Simulation summary

We ran B1WC on trigonal InGeP (space group P3m1) (+1.5% biaxial strain in (0001), no Poisson relaxation) and found that its computed Eg is 0.61 eV. When cubic palladium(II) selenide (PdSe) (space group Fm-3m) is calculated with vdW-DF2, the density of states within about 0.2 eV of the Fermi energy is 0.700 states/eV per atom, the average electron speed at the Fermi level is 8.075 10⁵ m/s and the energy relative to the R-3m phase is -16.89 meV per atom. When monoclinic Ba2Os3O8 (space group C2/m) is calculated with PET-OMat-S (machine-learned potential), the average volume per atom is 15.6 Å^3/atom. When tetragonal Sr2Cd3ZnGa4 (space group P-4m2) is calculated with DFT-HSE06 (remark: doubtful), the density of states within about 0.2 eV of the Fermi energy is 0.305 states/eV per atom. We ran v2-sregTM on cubic NbV4Rh (space group F-43m) and found that its density of states within about 0.2 eV of the Fermi energy is 1.276 states/eV per atom. When tetragonal SiH8 (space group I-4m2) (at p = 2 GPa) is calculated with vdW-DF-C09, the computed Eg^dir is 6.378 eV. We ran DFT-r2SCAN on rhombohedral rubidium lead trichloride (RbPbCl3) (space group R-3) and found that its average volume per atom is 36.5 Å^3/atom. We ran DFT-HSE06 on orthorhombic magnesium orthotitanate (Mg2TiO4) (space group Imma) and found that its computed Eg^dir is 5.201 eV. When K2LiScBr6 (space group P4/mcc) is calculated with DFT (LDA), the computed Eg is 2.58 eV. We ran PET-OMat-S (machine-learned potential) on monoclinic Mg2Hg4Se4TeS (space group Cm) and found that its average volume per atom is 29.8 Å^3/atom. We ran DFT-r2SCAN on tetragonal CaYSeS (space group P4mm) and found that its bulk elastic modulus is 73 GPa. We ran HSE06+D3(BJ) on trigonal TiMo2Se6 (space group P3m1) (shear strain of +5.4% between the [1-100] and [11-20] directions) and found that its density of states within about 0.2 eV of the Fermi energy is 0.048 states/eV per atom.